Computed values

At the r2SCAN meta-GGA level, Ga on Hf's site near the interface of amorphous HfO2 on amorphous In3GaZn2O8 (0.1 Å into the amorphous In3GaZn2O8 from interface 1, at a site bonded to 6 O) (remark: one site in one model; a metastable level in HSE06; the glass itself may hold the carrier; involves a charge at which the stack's own anions bond to each other; the same calculation in HSE06 missed its lab check) shows a transition level above valence band of amorphous In3GaZn2O8 (+1/0) of 0.55 eV.

At the HISS level, C on O's site near the interface of amorphous Al2O3 on amorphous In3GaZn2O8 (5.3 Å into the amorphous In3GaZn2O8 from interface 1) (remark: one site in one model; one charge is only metastable; the glass itself may hold the carrier; includes a wider rearrangement of the stack; an unsure charge correction; the same calculation in HSE06 missed its lab check) shows a transition level above valence band of amorphous In3GaZn2O8 (+6/+4) of 3.21 eV.